Computed values

PBE predicts that Ag₂BrI (C2/m) (shear strain of +2.4% between the [010] and [100] directions) has a mean NN distance of 2.885 Å, a smallest first-neighbour distance of iodine of 2.909 Å and a longest center-to-vertex distance in the I coordination polyhedron of 3.162 Å.
PBEsol gives TlGaSeTe (Fmmm) (+1.6% uniaxial strain along [100], other dimensions held) a mean NN distance of 2.733 Å, a smallest first-neighbour distance of selenium of 2.461 Å and a longest center-to-vertex distance in the Se coordination polyhedron of 2.461 Å.
LDA gives TiO2 (Pca21) (on the lattice of HfO2) (remark: doubtful) a mean NN distance of 1.954 Å.
PBE gives A15 Ti₃Pt (under uniaxial strain of +3% in the [111] direction, other dimensions fixed) a mean NN distance of 2.613 Å, a smallest first-neighbour distance of titanium of 2.545 Å and a longest center-to-vertex distance in the Ti coordination polyhedron of 3.161 Å.
PBEsol gives a sheet of CrFeBr6 (-0.8% biaxial strain in its plane) (remark: not the ground state) a mean NN distance of 2.479 Å, a thickness between the outermost atoms of 2.891 Å, a smallest first-neighbour distance of iron of 2.520 Å and a longest center-to-vertex distance in the Fe coordination polyhedron of 2.520 Å.
PBE predicts that AlSb (F-43m) (-3% uniaxial strain along [111], other dimensions held) has a mean NN distance of 2.652 Å, a smallest first-neighbour distance of antimony of 2.652 Å and a longest center-to-vertex distance in the Sb coordination polyhedron of 2.678 Å.
PBEsol predicts that rhombohedral BiAlO₃ (R3c) (cell parameters taken from BiFeO₃) has a mean NN distance of 1.985 Å and a mean Al-site bond distance (CN = 6) of 1.954 Å.
PBE predicts that an ultrathin sheet of SnSSe (uniaxially strained in-plane by +1.5%, normal to a shortest lattice vector) has a mean NN distance of 2.651 Å, a thickness between the outermost atoms of 3.057 Å, a smallest first-neighbour distance of sulfur of 2.620 Å, a longest center-to-vertex distance in the S coordination polyhedron of 2.650 Å and an in-plane lateral strain of -0.348 %.
r2SCAN gives HfZr3O8 (Pmm2) (+2.4% biaxial strain in the (100) plane, other dimensions held) a mean NN distance of 2.068 Å, a smallest first-neighbour distance of hafnium of 2.051 Å and a longest center-to-vertex distance in the Hf coordination polyhedron of 2.070 Å.
PBE predicts that Y2Sc2AlIn3N8 (P2) (+1.5% uniaxial strain along [001], other dimensions held) has a mean NN distance of 2.237 Å, a smallest first-neighbour distance of scandium of 2.209 Å and a longest center-to-vertex distance in the Sc coordination polyhedron of 2.356 Å.
PBEsol predicts that Mg₂Sn₃O₅ (R3m) (cell parameters taken from Mg₂Zn₃O₅) has a mean NN distance of 2.094 Å and a mean Sn-site bond distance (CN = 4) of 2.179 Å.
PBE+D3(BJ) predicts that Mg₂Br₃I (P3m1) (under uniaxial strain of +3% in the [112̄0] direction, other dimensions fixed) has a mean NN distance of 2.711 Å, a smallest first-neighbour distance of iodine of 2.856 Å and a longest center-to-vertex distance in the I coordination polyhedron of 2.885 Å.
PBEsol predicts that an ultrathin sheet of ZrTiSn₂S₈ (under an in-plane biaxial strain of +3%) has a mean NN distance of 2.475 Å, a thickness between the outermost atoms of 2.834 Å, a smallest first-neighbour distance of titanium of 2.372 Å and a longest center-to-vertex distance in the Ti coordination polyhedron of 2.607 Å.
PBE gives WC-type molybdenum phosphide (-3% (101̄0) biaxial strain, out-of-plane dimension fixed) a mean NN distance of 2.405 Å, a smallest first-neighbour distance of molybdenum of 2.405 Å and a longest center-to-vertex distance in the Mo coordination polyhedron of 2.415 Å.
rev-vdW-DF2 gives W₂Mo₂Se₃Te₅ (P3m1) (+1.6% (0001) biaxial strain, out-of-plane dimension fixed) a mean NN distance of 2.670 Å, a smallest first-neighbour distance of tungsten of 2.731 Å and a longest center-to-vertex distance in the W coordination polyhedron of 2.733 Å.
PBE gives MnCd (Pm-3m) a mean NN distance of 2.846 Å, an a-axis lattice constant of 3.286 Å and a mean Cd-site bond distance (CN = 8) of 2.846 Å.